First-principles data

compound, space group, case, theory, remark, result
MgLaCuZn, F-43m, "neutral Zn-on-Mg antisite (Zn_{Mg}), 32 atoms/cell", r2SCAN+rVV10+SOC, -, "near-Fermi-level density of states (DOS, window half-width ≈ 0.4 eV) 0.515 states/eV per atom"
NbSn2S6, C2/m, "ultrathin sheet, 1-layer slab", rVV10, -, enthalpy of formation -0.58 eV/atom
MgLa2, Cmcm, "(001) surface plane, film thickness 5.7 Å", PBEsol, "doubtful: the cells may differ in a second way, such as a distortion that only some of them made, so their differences needn't come from the stated change", "near-Fermi-level density of states (DOS, window half-width ≈ 0.2 eV) 1.412 states/eV per atom"
ordered MoTe1.25Se0.5S0.25, -, ultrathin sheet, LDA, doubtful: it includes the strain energy of another functional's geometry, mixing enthalpy ΔH_mix with respect to Mo2SeS3 and Mo2Te3Se in the same 2D structure -1.145 meV/atom
Cs2TlTiCl6, Fm-3m, "substitutional Pt impurity at the Ti site (Pt_{Ti}), 1 out of 4", r2SCAN, doubtful: the cell's symmetry or starting geometry may have kept it from a lower structure, average of the 6 shortest interatomic distances from the doping site 2.439 Å
Mg5Au6Ga, C2/m, "neutral Au vacancy (next to 6 Au, 2 Ga and 6 Mg), 24-atom cell", PBEsol, doubtful, "near-Fermi-level density of states (DOS, window half-width ≈ 0.4 eV) 0.331 states/eV per atom"
alpha-ZrI2, P21/m, "sheet, 2 layers", r2SCAN+D3(BJ), -, energy of cleavage 0.28 J m⁻²
NbNiSn, P63/mmc, -, r2SCAN+rVV10, -, "near-Fermi-level density of states (DOS, window half-width ≈ 0.4 eV) 0.774 states/eV per atom"
Ta3TiCu6Ga2, Cm, -, HSE06, -, "near-Fermi-level density of states (DOS, window half-width ≈ 0.4 eV) 0.636 states/eV per atom; enthalpy of mixing ΔH_mix from the Cmmm end members Ti2Cu3Ga and Ta2Cu3Ga 36.18 meV/atom"
Sc2TiZn3, P4/mmm, "(110) surface plane, film thickness 9.1 Å", PBEsol, -, "near-Fermi-level density of states (DOS, window half-width ≈ 0.2 eV) 1.262 states/eV per atom"
LaTi3O7, P21/m, "substitutional Cl impurity at the O site (Cl_{O}) (site 5 of 7), 1 out of 28", r2SCAN, "doubtful: a missing or small moment may come from starting with too little spin, or none", "near-Fermi-level density of states (DOS, window half-width ≈ 0.4 eV) 0.392 states/eV per atom"
CoPTe, Pca21, -, r2SCAN, -, enthalpy of formation -0.25 eV/atom
In2AlGa2P3S3, Pmm2, -, PBEsol, -, hole effective mass mh* harmonically averaged over directions 0.843 m_0; isotropic shear modulus μ (Hill approximation) 23.68 GPa; Young's modulus (Voigt–Reuss–Hill average) 60.86 GPa; maximum zone-centre vibrational frequency of the computational cell 439.3 cm⁻¹; enthalpy of mixing ΔH_mix from the Pmm2 end members In2Ga3P3S3 and In2Al3P3S3 10.65 meV/atom; VRH Poisson's ratio 0.285
SrRhGa, P4/nmm, "(101) surface plane, film thickness 11.2 Å", r2SCAN+SOC, -, work function 3.81 eV
Na3AuO2, P42/mnm, "(100) surface plane, film thickness 9.7 Å", r2SCAN, -, calculated band gap 1.75 eV
ordered CuTa0.5Nb1.5Sb3, Fmm2, -, r2SCAN, -, "near-Fermi-level density of states (DOS, window half-width ≈ 0.4 eV) 0.539 states/eV per atom; enthalpy of mixing ΔH_mix from the P-4m2 end members CuNb2Sb3 and CuTa2Sb3 -0.953 meV/atom"